When Al on Zr's site next to Cl on O's site in monoclinic ZrO2 (P21/c) (charge -1, spin 1/2, on the O site with 3 Zr at a mean 2.09 Å, about C1 symmetry, nucleus: Zr with 7 O at 2.07 to 2.27 Å, 3.19 Å from the atom with the most spin) is calculated with r2SCAN on HSE06 geometries (remark: hardly checked against measurements for such a metal; much of the isotropic part may be the PAW potential's error; the isotropic part is numerically unsure by about 3 MHz; the orbital term is left out, and may be large; the isotropic part lacks core polarization; in a test radical the isotropic part was over 25% off the all-electron value), the ⁹¹Zr Fermi contact term A_iso is 28.3 MHz.
When a Si-for-Hf substitution adjacent to a Ga-for-Hf substitution in ordered Hf0.5Zr0.5O2 (Pc, #7) (polar orthorhombic phase, Hf and Zr in alternate (001) planes, charge 0, spin 1/2, about C1 symmetry, nucleus: Zr with 7 O at 2.01 to 2.39 Å, 2.39 Å from the atom with the most spin) is calculated with PBEsol on HSE06 geometries (remark: a lower, rearranged state exists; the isotropic part is numerically unsure by about 3 MHz; the isotropic part lacks core polarization), the ⁹¹Zr Fermi contact term A_iso is 2.86 MHz.